DFT (PBEsol) gives a (0 1 0)-oriented surface of ordered Sn0.5Ge0.5Te (Cm, #8) (6.4 Å film) a mean distance to the closest neighbouring atom of 2.752 Å, a z_max − z_min of the slab's atomic positions of 4.275 Å and a minimum interatomic distance of 2.566 Å.

optB88-vdW predicts that a (0 0 1)-oriented surface of bcc iron (5.6 Å film) has a magnetic moment per atom of 2.61 μB/atom.

rev-vdW-DF2 predicts that a (1 0 0)-oriented surface of Al2BaTe4 (I422, #97) (16.9 Å film) (remark: doubtful: it includes the strain energy of another functional's geometry) has a specific surface energy of 0.31 J/m2.

revPBE+D3(BJ) gives Cd3S3Se2Zn2 (Cm, #8) a hole conductivity effective mass (directional harmonic mean) of 0.283 m_e.

PBE0 predicts that Se at the Cl position (next to 6 K) in Cl3K2Na (P-3m1, #164) (under +1.5% of biaxial strain in the (0001) plane ({111} on the underlying cubic axes), 16.7% Se) has a calculated largest energy gap near the Fermi level of 2.787 eV, a calculated energy separation between the highest filled and lowest empty states of 0.000 eV, a total spin magnetic moment of the cell of 1 μB and a maximum local spin moment of 0.614 μB.

PW91 gives a neutral F vacancy (3-fold site) in orthorhombic calcium fluoride (24-atom cell, F-rich) (remark: doubtful: it includes the strain energy of another functional's geometry) an E_f of 6.92 eV.

r2SCAN meta-GGA predicts that the (100) surface of WCrSi4 (C2/m) (3.8 Å film) (remark: doubtful) has a specific surface energy of 2.51 J/m2.

CHGNet 0.3.0 (machine-learned potential) predicts that a (0 1 0)-oriented surface of LaO6Y3 (Cm, #8) (7.3 Å film) has a specific surface energy of 0.84 J/m2.

r2SCAN meta-GGA predicts that a (1 0 0)-oriented surface of Pd4S (tetrapalladium sulfide) (P-421c, #114) (5.1 Å film) (remark: doubtful: it includes the strain energy of another functional's geometry) has a specific surface energy of 1.00 J/m2.

rSCAN predicts that the (010) surface of Cd3ZnSe4 (Cm) (4.2 Å film) has a valence band maximum below the vacuum level of 6.22 eV.

DFT-LDA gives a (1 1 0)-oriented surface of CuNi2Zn (Fm-3m, #225) (8.0 Å film) (remark: doubtful) a density of states within about 0.2 eV of the Fermi energy of 0.545 states/eV per atom.

DFT (PBEsol) gives the (111) surface of Cu (Fm-3m) (16.5 Å film) a mean distance to the closest neighbouring atom of 2.511 Å, a z_max − z_min of the slab's atomic positions of 14.35 Å and a minimum interatomic distance of 2.507 Å.

PET-MAD-S 1.6 (machine-learned potential) gives BaLi4P2 (I41/amd, #141) a heat of formation of -0.82 eV atom⁻¹.

DFT (PBEsol) predicts that a (0 1 0)-oriented surface of MoTaW3 (Fmm2, #42) (4.5 Å film) has a calculated band gap of 0.00 eV.

HSE06@PBE predicts that GaInMgO4 (Imma, #74) has a calculated band gap of 3.56 eV.

HSE06@PBE gives a (1 1 0)-oriented surface of MgO (magnesium oxide) (7.5 Å film) a calculated band gap of 3.46 eV. In experiments on bulk MgO (rock-salt, Fm-3m), the band gap is 7.8 eV (approximate).

DFT (PBEsol) predicts that CuGaW2O8 (C2/c) has an electron band mass of 1.85 m_e.

DFT (PBEsol) predicts that Mg at the Cu position in sulvanite-type copper tantalum sulfide (1 in 12) has an a of 5.461 Å, an average distance from the dopant site to its 4 nearest neighbors of 2.461 Å and a relative change in volume per atom of 2.582 %.

DFT (PBEsol) predicts that ordered Si0.25Ge0.75O2 (C2, #5) has an excess enthalpy over a mechanical mixture of P41212 SiO2 and P41212 GeO2 of 7.204 meV atom⁻¹.

PBE+D3(BJ) gives S2Te2TiW (P-6m2, #187) a density of states within about 0.4 eV of the Fermi energy of 0.487 states/eV per atom, a spin polarisation in the vicinity of the Fermi level of 11.30 % and a maximum local spin moment of 0.296 μB.

DFT-LDA gives a neutral Ir vacancy in B2 AlIr (Pm-3m, #221) (32-atom cell) an average nearest-neighbor outward relaxation at the defect site of -0.121 Å and a largest displacement of a host atom of 0.121 Å.

DFT (PBEsol) gives an ultrathin sheet of S2Sn3Te4 a heat of formation of -0.12 eV atom⁻¹.

HSEsol gives Pb5S3SeTe (R3m) a calculated lowest direct bandgap of 0.665 eV.

PBE+D3(BJ) predicts that AlAs2Br2Nb (Pm, #6) has a calculated lowest direct bandgap of 0.600 eV.

MACE-MPA-0 (machine-learned potential) gives GeO8SnTa2 (I-4, #82) a cell volume per atom of 11.5 A^3/atom.

revPBE predicts that a (0 0 1)-oriented surface of alpha-cristobalite germanium dioxide (9.1 Å film) has a valence band maximum below the vacuum level of 7.71 eV.

DFT (PBEsol) gives a neutral Si vacancy in Mg2SnSiN4 (I-4) (40-atom cell) (remark: doubtful) a maximum local spin moment of 0.537 μB.

optB88-vdW gives a (1 0 0)-oriented surface of Cd2HgMg2Se4Te (C2, #5) (14.5 Å film) (remark: doubtful: the cells may differ in a second way, such as a distortion that only some of them made, so their differences needn't come from the stated change) a valence band maximum below the vacuum level of 5.66 eV.

rev-vdW-DF2 predicts that ordered GeS0.5Se0.5 (P21/m, #11) has a hole conductivity effective mass (directional harmonic mean) of 0.470 m_e.

DFT (PBEsol) predicts that AgOPTh (P4/nmm, #129) has a calculated band gap of 0.00 eV.

DFT (PBEsol) predicts that Co2FePd5 (Pm, #6) has a cell volume per atom of 13.3 A^3/atom.

DFT (PBEsol) gives NbO4V (P-421m, #113) a density of states within about 0.4 eV of the Fermi energy of 0.380 states/eV per atom, a spin polarisation in the vicinity of the Fermi level of 74.91 % and a maximum local spin moment of 1.613 μB.